First-principles data

- RuCpEt(CO)2 adsorbed on bare Co(0001), non-dissociative adsorption, θ = 0.68 nm⁻²: rev-vdW-DF2 d_min(C_ads-Co_surf) 1.83 angstrom
- 4H-silicon carbide, H interstitial defect, 4H polytype, charge 0, spin 1/2, about C3v symmetry, nucleus: Si with 4 C at 1.88 to 1.89 Å, 2.48 Å from the atom with the most spin, mean of 3 alike: r²SCAN on HSE06 geometries (remark: this charge is never the stable one; the isotropic part lacks core polarization) isotropic hyperfine constant a(²⁹Si) -15.5 MHz, b(²⁹Si) (A∥ = a + 2b) -1.34 MHz
- aqueous [CoF4(OH)(H2O)]²⁻, octahedral, singlet: B3LYP-D4/C-PCM with no outer waters highest vibrational wavenumber in the harmonic approximation 3787 1/cm
- monoclinic hafnium dioxide, C interstitial defect, lowest-energy configuration for each charge state: DD-r²SCAN (remark: not checked against measurements) V_rel (q = +1, EF = VBM) 3.1 Å^3, relaxation volume for q = +1, EF at the CBM 4.3 Å^3
- pristine Ru(0001), reaction Hf(NMe2)4 → Hf(NMe2)3* + NMe2* (Hf(NMe2)4 = tetrakis(dimethylamido)hafnium) at a full inhibitor layer of HCOOH (bound by HCOOH → CHO2* + ½ H2; 7.6 per nm²), lateral cell area 1.57 nm², under 10 Pa of gas: transition-state theory on r²SCAN+rVV10 (remark: not checked against measurements; from a constrained structure, not a true saddle; the final products' energy is unknown; the inhibitors move aside, over an unknown barrier; with estimated vibrations) log10 of the net rate per site in s⁻¹ at 150 °C, ignoring competing reactions -53.2, log10 of the net rate per site in s⁻¹ at 250 °C, ignoring competing reactions -44.4, log10 of the net rate per site in s⁻¹ at 350 °C, ignoring competing reactions -38.3
- Cl at the coincidence interface of Cu(111) with Al-terminated wurtzite AlN(0001), one solute atom per 0.72 nm², matched at 13:9 surface cells, rotated by 13.9°, AlN strained by -2.2% and -2.2%: DFT-r2SCAN (remark: this method missed its lab check; an idealized interface, with no sites tried inside the AlN; the conductor would break within itself first) change in ideal work of separation per segregant atom, Rice-Wang thermodynamic model, segregant on the Cu fracture surface (negative if embrittling) -1.93 eV, solute-induced change in work of separation, with the solute on the Cu side after fracture -0.43 J/m2
- gas-phase ion-pair formation e⁻ + InMe(PH3) → InMe⁻ + PH3⁺ + e⁻: r²SCAN-D4//ωB97X-D3(BJ) (remark: not checked against measurements) reaction threshold energy from thermochemistry at 0 K 9.54 eV
- electron-impact cracking of CBrI2 gas to CBrI⁺ + I + 2e⁻: CCSD(T)//ωB97X-D3(BJ) (remark: not checked against measurements) reaction threshold energy from thermochemistry at 0 K 10.20 eV
- electron-induced loss of a singly charged iodine cation from gas-phase SiCl2BrI leaving neutral SiCl2Br and 2 free electrons: ωB97M-V//ωB97X-D3(BJ) (remark: not checked against measurements) reaction threshold energy from thermochemistry at 0 K 13.35 eV
- zircon (ZrSiO4), Si vacancy, charge -3, spin 1/2, about Cs symmetry, nucleus: Zr with 8 O at 1.91 to 2.37 Å, 4.52 Å from the atom with the most spin: DFT-HSE06 (remark: this charge is never the stable one; the isotropic part lacks core polarization) ⁹¹Zr anisotropic hyperfine coupling constant b (A∥ = a + 2b) -0.56 MHz
- F⁻ production by DEA to gas-phase C3F6 with CF2CFCF2 as the neutral fragment, parent molecule: hexafluoropropene: B2GP-PLYP-D3(BJ)//ωB97X-D3(BJ) (remark: not checked against measurements) reaction threshold energy from thermochemistry at 0 K 1.64 eV
- β-gallia, O-site C adjacent to an O vacancy, charge +1, spin 1/2, on the O site with 3 Ga at a mean 1.91 Å and the O site with 4 Ga at a mean 2.01 Å, about Cs symmetry, nucleus: Ga with 4 O at 1.88 to 2.17 Å and 1 C at 1.91 Å, 1.91 Å from the atom with the most spin, mean of 2 alike: DFT-HSE06 (remark: this charge is never the stable one) ⁶⁹Ga quadrupole coupling constant -59.5 MHz, EFG asymmetry parameter η 0.19, N↑ − N↓ in the atom's Voronoi cell 0.000 electrons, PAW-sphere s spin population of the atom -0.011 electrons, p-orbital spin population in the atom's PAW sphere -0.004 electrons, d contribution to the site's PAW-sphere spin magnetisation 0.009 electrons
- amorphous SiOCN with 11% H (modelled as Si40O40N18C10H14), reaction Si-O + NH3 → Si-NH2 + H-O of one molecule with one Si-O bond, at one 1.68 Å bond picked for a low transition state, with the attacked Si bonded to 2 O, 1 N and 1 C, and the leaving O to 2 Si at an angle of 153° to the bond, at the transition state: r²SCAN+rVV10 (remark: the glass is a bond-switching model; the highest of 2 saddles) Bader charge on the attacked Si atom 3.03 e, Bader charge q(O) of the leaving atom -1.57 e, net Bader charge on the reacting molecule's N -1.44 e, Bader effective charge of the H atom that undergoes transfer 0.51 e
- bare C54-TiSi2(001), reaction HfI4 → HfI3* + I*, 1.57 nm² cell, gas at 10 Pa: transition-state theory on optB88-vdW//r²SCAN+rVV10 (remark: r2SCAN+rVV10 missed its lab check on sticking probabilities; other bonds change too; the product can fall back, so it assumes a further step that takes 1 s; the saddle may be that of another motion; the slab has a lower form) log10 of the net rate per site in s⁻¹ at 150 °C, ignoring competing reactions -1.8, log10 of the net rate per site in s⁻¹ at 250 °C, ignoring competing reactions -1.3, log10 of the net rate per site in s⁻¹ at 350 °C, ignoring competing reactions -1.0, log10 of the net rate per site in s⁻¹ at 450 °C, ignoring competing reactions -0.8
- a-InGaZnO4 cooled at a rate of 3 × 10¹² K/s, O atom (bonded to 1 In, 1 Ga and 1 Zn; 2.79 Å from the defect) at an O vacancy holding one H (charge +1; as H on metal; the missing O was bonded to 1 In, 1 Ga and 2 Zn; nearest metals Zn at 1.7 Å, Zn at 1.8 Å, Ga at 2.1 Å, In at 3.0 Å and Zn at 3.2 Å): DFT-r2SCAN (remark: such values missed their lab check; a learned potential made the glass; includes a lasting rearrangement of the glass; the sign means little, as η is near 1) electric quadrupole coupling constant C_Q of the O-17 nucleus 5.38 MHz, EFG asymmetry parameter η 0.99
- bixbyite In2O3 in Ia-3, Fe on In's site, on the In site with 6 O neighbours at a mean 2.18 Å, net spin 3 μB at charge +2 and 4 μB at charge +1, in a metastable form at charge +1: DFT-HSE06 (remark: a lower electronic state was found; the carrier changes its orbital on the way; the host also self-traps holes; such barriers missed their lab check, and real ones can be far lower) classical barrier for hole capture at charge state +1 (configuration-coordinate diagram) 0.06 eV, Marcus barrier for hole capture in charge state +1 0.08 eV